DFT results

formula, system, functional, remark, Ga 2p core-level binding energy shift relative to the Ga average in the defect-free film [eV]
amorphous InGaZnO4, "Ga atom (neighbours O at 1.89, 1.94, 1.97 and 2.00 Å; H at 1.59 Å; nearest metal Ga at 2.79 Å; 1.59 Å from the defect) at interstitial H (charge -1; as H on metal; nearest metals Ga at 1.6 Å, Zn at 1.8 Å, Ga at 2.9 Å, In at 3.0 Å and Ga at 3.2 Å)", LAK ΔSCF on r²SCAN geometries, "not checked against measurements; a learned potential made the glass; usually not the lowest form at this charge; without the cell's charged background, about 0.2 eV higher per unit of positive charge", -0.10